| formula | space group | system | theory | remark | result | lab value |
|---|---|---|---|---|---|---|
| InZnTi2 | P4/mmm | - | r2SCAN | - | total magnetic moment per atom 0.00 Bohr magnetons per atom | - |
| Sc2Ba2O5 | Pbam | - | G₀W₀@r2SCAN (with r2SCAN's spin-orbit coupling added) | - | smallest vertical gap minus band gap by single-shot GW including spin-orbit effects 0.13 eV | - |
| Hf2O | P-31m | - | r2SCAN+rVV10 | - | total magnetic moment per atom 0.00 Bohr magnetons per atom | - |
| Au3Nd3Sb4(110) surface | I-43d | - | r2SCAN+rVV10 | - | surface energy 1.19 J m-2 | - |
| Sc2TeSe2 | Fddd | - | a search for surface states (r2SCAN) | may differ on a face or cut of like energy; a narrow gap among heavy atoms, without spin-orbit coupling | calculated combined extension of occupied and unoccupied surface states into the gap 0.00 eV; calculated intrusion of filled surface bands into the bulk gap 0.00 eV; calculated in-gap extent of unoccupied surface states below the bulk CBM 0.00 eV | - |
| GaZnZr6 | Pm-3 | - | r2SCAN | - | ΔE_f -0.23 eV/atom | - |
| HfPd | Cmcm | (010) surface | r2SCAN | - | surface energy 1.72 J m-2 | - |
| Ag2PbS3 | Cmc21 | neutral Ag vacancy, Ag-rich | r2SCAN | - | E_f 0.72 eV | - |
| WBi2O6 | Aea2 | - | r2SCAN+rVV10, without spin-orbit coupling, averaged at 300 K, over all directions | - | average effective mass of holes 3.93 m₀ | - |
| Cd8Mg7PbTe8Se8 | P1 | - | HSEsol | - | calculated band gap 2.17 eV | - |
| TiNiCu | P4/nmm | - | r2SCAN | - | mass per unit volume 7.44 g cm⁻³; E_hull (compound itself excluded from the hull) -25 meV per atom; E_coh per atom 4.72 eV/atom; density of states at the Fermi energy 0.38 per eV per atom | - |
| Ga2CuAsTe2(100) surface | I-4m2 | against: water | r2SCAN+rVV10 | - | VBM depth below vacuum (semi-local functional) 4.52 eV; semi-local DFT electron affinity (EA) 3.96 eV | - |
| Sc5C | C2/m | - | r2SCAN | - | mass per unit volume 3.03 g cm⁻³; E_hull (compound itself excluded from the hull) 50 meV per atom; E_coh per atom 4.86 eV/atom; density of states at the Fermi energy 0.65 per eV per atom | - |
| Si2Se | Cmcm | H_i defect | the study of a defect (r2SCAN+rVV10, against HSE06's band edges) | - | defect formation energy at mid-gap under the most favorable growth conditions 1.62 eV | - |
| AgHg2BSe4 | I-42m | - | G₀W₀@r2SCAN (with r2SCAN's spin-orbit coupling added) | - | calculated direct bandgap E_g,dir (G0W0 with SOC) 0.89 eV; smallest vertical gap minus band gap by single-shot GW including spin-orbit effects 0.16 eV | - |
| Cu4SrSi | P-6m2 | - | r2SCAN | - | mass per unit volume 6.42 g cm⁻³; E_coh per atom 3.80 eV/atom; density of states at the Fermi energy 0.523 per eV per atom | - |
| ZrPbO3 | Pbam | Sr_Zr defect | the study of a defect (r2SCAN, against HSE06's band edges) | - | defect formation energy at mid-gap under the most favorable growth conditions 0.98 eV | - |
| Al2MgGeN4 | Pc | - | derived from a search for surface states (r2SCAN) | - | fraction of the bulk semilocal band gap retained at the surface 71 % | - |
| Cu8TiSi3S12 | P1 | - | B3LYP | - | calculated band gap 2.16 eV | - |
| Nb3Te2 | I4/mmm | - | LDA | - | total magnetic moment per atom 0.00 Bohr magnetons per atom | - |
| ZrNF | P21/m | - | HSE06 | - | calculated band gap 3.01 eV | - |
| TcCd16Si15N32 | P1 | - | r2SCAN | the magnetic order is undecided | total magnetic moment per atom 0.02 Bohr magnetons per atom | - |
| Sc5Te6(131) surface | C2/m | - | r2SCAN | - | surface energy 0.37 J m-2 | - |
| In5MgLa | P4/mmm | - | r2SCAN | - | shear modulus G 24 GPa; Young's modulus (Y) 61 GPa | - |
| LaTe2 | P-3m1 | - | vdW-DF3-opt2 | - | ΔE_f -0.99 eV/atom | - |
| NbCd8Zn7Si16P32 | I-4 | - | r2SCAN | - | K_0 88 GPa | - |
| Al3PdGd2 | P21/m | - | r2SCAN | - | shear modulus G 40 GPa; Young's modulus (Y) 104 GPa | - |
| double perovskite NbSmSr2O6 | - | - | HSE06 | - | mass per unit volume 5.92 g cm⁻³; E_hull (compound itself excluded from the hull) 5 meV per atom | - |
| SnZn2O4 | P4122 | - | r2SCAN | - | mass per unit volume 6.41 g cm⁻³; E_hull (compound itself excluded from the hull) 6 meV per atom; E_coh per atom 4.21 eV/atom | SnZn2O4 (spinel, Fd-3m): density = 6.393 g/cm³ (X-ray density) |
| Ta2BaNa2O7 | I4/mmm | - | r2SCAN+rVV10 | - | total magnetic moment per atom 0.00 Bohr magnetons per atom | - |
| Ag3AsS4(010) surface | Pmn21 | atoms: as cut | r2SCAN+rVV10 | - | VBM depth below vacuum (semi-local functional) 5.49 eV; semi-local DFT electron affinity (EA) 4.54 eV | - |
| Ga2TeSe2 | I41md | - | r2SCAN+rVV10 | - | calculated E_g^dir 2.15 eV | - |